First-principles data

Calculations on rankinite (tricalcium disilicate) with r2SCAN yield a bulk modulus of 93 GPa.
Calculations on La3Co2Ga3 (C2/m, No. 12) with r2SCAN yield a bulk modulus of 66 GPa.
Calculations on ZnTeO4 (F-43m, No. 216) with r2SCAN yield a bulk modulus of 65 GPa.
Calculations on rhombohedral Mn5Al8 with r2SCAN yield a bulk modulus of 87 GPa.